Computed values

CrW2CN2 (Amm2, no. 38), uniaxially strained by -0.5% along [100]
functional: DFT-PBE
theoretical band gap: 0.00 eV

SrPbZr2O6 (P4/mmm, no. 123), lattice parameters set to SrPbTi2O6 values
functional: DFT-PBEsol
theoretical band gap: 3.36 eV

IrNiGeSi (P4mm)
functional: WC
theoretical band gap: 0.00 eV

AlB3As4 (Pmm2)
functional: DFT-PBE
theoretical band gap: 0.68 eV

ordered Hf0.25Zr0.75O2 (P-4m2, no. 115)
functional: HSE03
theoretical band gap: 5.48 eV

AuGaCl4 (C2/m)
functional: PBEsol+D3
theoretical band gap: 1.92 eV

Mg2CdSe2S (Cmc21)
functional: optB88-vdW
theoretical band gap: 2.09 eV

ordered KTa0.5Nb0.5O3 (Amm2, no. 38)
functional: hybrid DFT (HSE06)
theoretical band gap: 3.11 eV
measured: KTa0.5Nb0.5O3 (alloy): band gap 3.6 eV

CuSe (cupric selenide) (P42/mmc, no. 131)
functional: optB88-vdW
theoretical band gap: 0.00 eV

LiGaI4 (lithium tetraiodogallate), 2D sheet
functional: DFT (LDA)
theoretical band gap: 0.64 eV

ordered SnS0.75Se1.25 (Cm, no. 8), ε_biax = +2% in the (100) plane
functional: HSEsol
theoretical band gap: 1.05 eV

IrCu2Al3 (Fmm2, no. 42), lattice parameters set to CoCu2Al3 values
functional: LAK
theoretical band gap: 0.00 eV